When H$_3$PO$_4$-induced Si–O bond scission in Si(CH$_3$)$_3$–OSiH$_3$ (low-k OSG cluster model) in water (explicit solvation by 3 extra waters, 1 molar etchant, direct channel, not via an adduct) is calculated with ωB97M-V/C-PCM//B3LYP-D4 (remark: this method missed its lab check), the ΔG(separated reactants → reactant complex) at 25 °C is 29.3 kJ mol⁻¹, the Gibbs energy of activation Δ‡G at 25 °C referenced to the separated reactants (Si–O bond making and breaking, 3 hydrogen transfers) is 112.3 kJ mol⁻¹ and the relative Gibbs energy of the post-reaction complex (25 °C, separated reactants as zero) is 13.9 kJ mol⁻¹.
When interstitial H near the interfaces of ZrO$_2$ over SiO$_2$ on Si(001) (upper (001) Si/SiO$_2$ face, interface 1, 6.5 Å into Si, bonded to 2 Si (charge +1) or 1 Si (charge -1)) is calculated with HSE (remark: one site in one model; a metastable level; its depth differs with its charge; this method missed its lab check; includes rebonding), the vertical charge transition level above the Si VBM (charge +1 → 0) is 1.13 eV, the E$_{relax}$ after vertical transition (+1 → 0) is 0.22 eV, the vertical charge transition level above the Si VBM (charge 0 → +1) is 0.81 eV, the E$_{relax}$ after vertical transition (0 → +1) is 0.10 eV and the 1D configuration coordinate offset ΔQ, charge states +1/0 is 5.4 amu^½ Å.
We ran optB88-vdW//rev-vdW-DF2 on CCCH$_2$CH(O)CC(ads) → CCCH$_2$CHO(ads) + C2(ads) on W(110) (remark: the same calculation in rev-vdW-DF2 missed its lab check; the barrier may be too low, as DFT didn't follow the whole path) and found that its barrier height from the adsorbed reactant to the transition state is 0.65 eV.
When the Al-terminated Al$_3$Ta(110) slab with one W atom substituted for Al in its uppermost atomic plane is calculated with rev-vdW-DF2, the signed vertical distance of W above the clean slab's top atoms is 0.01 Å, the shift of W from its lattice site is 0.01 Å, the distance from the tungsten atom to its nearest aluminum neighbor is 2.64 Å, the distance from the tungsten atom to its nearest tantalum neighbor is 2.73 Å, the QTAIM charge of W is -1.68 e and the largest shift in a host atom's position is 0.14 Å.